DFT results

We ran r2SCAN+rVV10 on lithium copper silicide (LiCu₂Si) (Fm3̄m) and found that its density of states within about 0.4 eV of the Fermi level is 0.206 states/eV per atom.
We ran PBEsol+D3(BJ) on AsCd₄Cs₂Rb₂Sb₃ (I4mm) and found that its density of states within about 0.4 eV of the Fermi level is 0.124 states/eV per atom.
We ran r2SCAN on Ge_Ga (9-fold site) in intermetallic Y₄PtGa₁₂ (Im3̄m) (1 in 24) (remark: doubtful) and found that its density of states within about 0.4 eV of the Fermi level is 0.273 states/eV per atom.
When Bi substituting for Ti (site 1 of 3) in Ti3NbAl2N2 (P3m1) (1 in 12) is calculated with HSE06, the density of states within about 0.4 eV of the Fermi level is 0.318 states/eV per atom.
When palladium germanide (Pd₂Ge) (P31m) is calculated with LDA, the density of states within about 0.4 eV of the Fermi level is 0.241 states/eV per atom.
When titanium molybdenum selenide (TiMoSe₄) (Cm) is calculated with vdW-DF-cx, the density of states within about 0.4 eV of the Fermi level is 0.625 states/eV per atom.
We ran BEEF-vdW on tantalum molybdenum selenide (TaMo₄Se₁₀) (P1) and found that its density of states within about 0.4 eV of the Fermi level is 0.386 states/eV per atom.
We ran HSEsol on GeIr₂Mg₄Si (P6̄m2) and found that its density of states within about 0.4 eV of the Fermi level is 0.190 states/eV per atom.
When titanium tungsten nitride (Ti₂W₂N₃) (I4/mmm) is calculated with HSE06, the density of states within about 0.4 eV of the Fermi level is 0.276 states/eV per atom.
When intermetallic W₇Mo (R3̄m) is calculated with r2SCAN, the density of states within about 0.4 eV of the Fermi level is 0.503 states/eV per atom.
We ran LDA on intermetallic YIrZn (P31m) and found that its density of states within about 0.4 eV of the Fermi level is 0.469 states/eV per atom.
When neutral V_Ni (next to 2 Fe, 2 Mn and 8 Ni) in intermetallic MnFeNi₆ (P4/mmm) (32-atom cell) is calculated with optPBE-vdW, the density of states within about 0.4 eV of the Fermi level is 0.907 states/eV per atom, the spin polarisation near the Fermi level is -15.40 %, the net spin moment of the cell is 37.45 μB and the largest spin moment on one atom is 3.294 μB.
We ran HISS on Ca2IrCuN (P4/mmm) and found that its density of states within about 0.4 eV of the Fermi level is 0.312 states/eV per atom.
We ran r2SCAN+SOC on neutral V_Ta in intermetallic Ta₂NbWRu₂ (Cmmm) (24-atom cell) and found that its density of states within about 0.4 eV of the Fermi level is 0.430 states/eV per atom.
We ran r2SCAN on intermetallic Ti₃Nb₁₃ (Amm2) and found that its density of states within about 0.4 eV of the Fermi level is 1.442 states/eV per atom.
When As₂BiLu₂SbY₂ (P2/m) is calculated with r2SCAN, the density of states within about 0.4 eV of the Fermi level is 0.135 states/eV per atom and the energy of mixing from Lu4As2SbBi and Y4As2SbBi in the P2/m structure is 4.993 meV/atom.